Calculated properties

At the rev-vdW-DF2 level, the reaction Al(CH3CH(CH2)CH3)3Cl* + TiCl3* → Al(CH3CH(CH2)CH3)2Cl* + Ti(CH3CH(CH2)CH3)Cl3* on Al-terminated γ-TiAl(110) (remark: this method missed its lab check) shows a barrier height from the separately adsorbed reactants of 0.59 eV.

At the RPBE//rev-vdW-DF2 level, Mo(CO)6* + O* → Mo(CO)5* + CO2* on Mo(110) (remark: a lower path, on which other bonds change too, may exist) shows a barrier height from the separately adsorbed reactants of 1.51 eV.

According to optB88-vdW//rev-vdW-DF2, Ir(CH2CHCH2)2* + O* → Ir(CH2CHCH2)(CH2CHCH)* + OH* on Ir(211) (remark: the same calculation in rev-vdW-DF2 missed its lab check) has a barrier height from the separately adsorbed reactants of 1.52 eV.

According to rev-vdW-DF2, acac(ads) + HCOOH(ads) → Hacac(ads) + HCOO(ads) on Ru(0001) (Hacac: acetylacetone (enol), acac: acetylacetonate) (remark: this method missed its lab check) has a barrier height from the separately adsorbed reactants of 0.04 eV.

At the optB88-vdW//rev-vdW-DF2 level, the reaction RhCp(CO)2* + H* → Rh(CO)2* + CpH* on Rh(111) (remark: the same calculation in rev-vdW-DF2 missed its lab check; the path may rise further; only an estimate, as no saddle converged) shows a barrier height from the separately adsorbed reactants of 0.39 eV.

At the r2SCAN+rVV10//rev-vdW-DF2 level, the formation of Al(CH3CH(CH2)CH3)2Cl* and TaCl4* from Al(CH3CH(CH2)CH3)2* and TaCl5* on the Al termination of Al3Ta(110) (remark: the same calculation in rev-vdW-DF2 missed its lab check; a lower minimum lies just before the saddle) shows a barrier height from the separately adsorbed reactants of 0.29 eV.

At the optB88-vdW//rev-vdW-DF2 level, the IrSi(011) surface step from IrH(PF3)4* + H* to Ir(PF3)4* + H2* (terminating layer Si, crystal axes b < a < c) (remark: the same calculation in rev-vdW-DF2 missed its lab check) shows a barrier height from the separately adsorbed reactants of 0.99 eV.

According to RPBE//rev-vdW-DF2, the reaction CH3N(C)CHCN(CH2)CH3* + O* → CH3N(C)CHCN(CH)CH3* + OH* on Co(0001) has a barrier height from the separately adsorbed reactants of 1.09 eV.

According to r2SCAN+rVV10//rev-vdW-DF2, WF2* + H* → WF* + HF* on W(110) (remark: the same calculation in rev-vdW-DF2 missed its lab check; only an estimate, as no saddle converged) has a barrier height from the separately adsorbed reactants of 2.12 eV.

According to rev-vdW-DF2, the reaction Al(C2H5)2* + RuF5* → Al(C2H5)2F* + RuF4* on Al-terminated RuAl(100) (remark: this method missed its lab check; a lower minimum lies just before the saddle) has a barrier height from the separately adsorbed reactants of 0.33 eV.

At the optB88-vdW//rev-vdW-DF2 level, adsorbed Si2H6 + adsorbed Cl → adsorbed SiH3SiH2 + adsorbed HCl on Si-terminated TaSi2(10-12) (remark: the same calculation in rev-vdW-DF2 missed its lab check; an adsorbate has partly split; a lower path, on which other bonds change too, may exist) shows a barrier height from the separately adsorbed reactants of 2.03 eV.

At the r2SCAN+rVV10//rev-vdW-DF2 level, the reaction Al(N(CH3)2)3* + Ti(N(CH3)2)2Cl2* → Al(N(CH3)2)3Cl* + Ti(N(CH3)2)2Cl* on Al-terminated Al3Ti(110) (remark: the same calculation in rev-vdW-DF2 missed its lab check; close to its periodic image, so may depend on the cell's size; a much lower path may exist) shows a barrier height from the separately adsorbed reactants of 1.54 eV.

According to RPBE//rev-vdW-DF2, the reaction CH3C(CH3)O* + O* → CH3C(CH2)O* + OH* on Cu(111) (remark: a lower minimum lies just before the saddle) has a barrier height from the separately adsorbed reactants of 0.44 eV.

According to rev-vdW-DF2, the reaction Al(CH3CH(CH2)CH3)3Cl* + Ir(CO)3* → Al(CH3CH(CH2)CH3)2Cl* + Ir(CH3CH(CH2)CH3)(CO)3* on Al/Ir-terminated IrAl(110) (remark: this method missed its lab check; a bond is so stretched that an adsorbate may be little more than its pieces; the barrier may be far too high, as the path may not begin at the reactant's lowest pose; the path may not begin at the reactant's pose) has a barrier height from the separately adsorbed reactants of 1.40 eV.

At the RPBE//rev-vdW-DF2 level, the reaction N2H4* + CH3O* → CH3OH* + NH2NH* on N-terminated ε-TaN(10-11) shows a barrier height from the separately adsorbed reactants of 1.02 eV.

At the r2SCAN+rVV10//rev-vdW-DF2 level, the reaction Ni(acac)* + H* → Ni* + Hacac* on Ni(111) (Hacac: acetylacetone (enol), acac: acetylacetonate) (remark: the same calculation in rev-vdW-DF2 missed its lab check; the saddle is only one stage's, and another may be higher; DFT didn't follow the whole path) shows a barrier height from the separately adsorbed reactants of 1.36 eV.

At the r2SCAN+rVV10//rev-vdW-DF2 level, the reaction NbCl5* + SiH3* → NbCl4* + SiH3Cl* on Si-terminated NbSi2(10-12) (remark: the same calculation in rev-vdW-DF2 missed its lab check; only an estimate, as no saddle converged; further bonds break past the saddle) shows a barrier height from the separately adsorbed reactants of 1.58 eV.

At the RPBE//rev-vdW-DF2 level, the conversion of TiF2* + H* to TiF* + HF* on the Si termination of C49-TiSi2(021) (cell axes a < c < b) (remark: the surface itself rearranges; the saddle is only one stage's, and another may be higher; DFT didn't follow the whole path) shows a barrier height from the separately adsorbed reactants of 1.61 eV.

According to r2SCAN+rVV10//rev-vdW-DF2, the reaction Cu(Cp)* + H* → Cu* + CpH* on Al-terminated θ-CuAl2(001) (remark: the same calculation in rev-vdW-DF2 missed its lab check; the saddle is only one stage's, and another may be higher; DFT didn't follow the whole path) has a barrier height from the separately adsorbed reactants of 0.88 eV.

At the optB88-vdW//rev-vdW-DF2 level, the reaction of adsorbed MoO(NH)(OH) with adsorbed H to produce adsorbed MoO(NH) and H2O on the Mo/N-terminated (001) surface of β-Mo2N (remark: the same calculation in rev-vdW-DF2 missed its lab check) shows a barrier height from the separately adsorbed reactants of 1.34 eV.

According to rev-vdW-DF2, adsorbed SiH4 + adsorbed Cl → adsorbed SiH3 + adsorbed HCl on Si-terminated NiSi2(111) (remark: this method missed its lab check; only an estimate, as no saddle converged) has a barrier height from the separately adsorbed reactants of 1.29 eV.

According to RPBE//rev-vdW-DF2, the PtSi(011) surface step from H2O* + Cl* to HCl* + OH* (terminating layer Si, crystal axes b < a < c) (remark: a lower minimum lies just before the saddle) has a barrier height from the separately adsorbed reactants of 0.29 eV.